Calculated properties

Compound & System & Functional & Remark & Result \\
\hline
bare GaN(10$\bar{1}$0) surface & ordered monolayer of the phosphonic acid C11H25O4P (R-PO(OH)2 → RPO3H* + H*, R = 11-hydroxyundecyl, H* on a surface anion), 2.43 molecules per nm², 2 per cell & optB88-vdW on rev-vdW-DF2 geometries & not checked against measurements; protons moved, so the layer isn't quite the equation's product & energy change per molecule on reaction of the gas with the uncoated surface (negative if energy is released) -6.43 eV \\
clean silver (111) surface & ordered monolayer of C6H6O (R-OH → RO* + ½ H2, R = phenyl), 4.63 molecules per nm², 2 per cell & rev-vdW-DF2 & not checked against measurements & energy change per molecule on reaction of the gas with the uncoated surface (negative if energy is released) -0.20 eV; ΔE$_{rxn}$ per unit area (vs uncoated surface + gas, negative if exothermic) -0.9 eV/nm²; work function of the bare surface 4.78 eV \\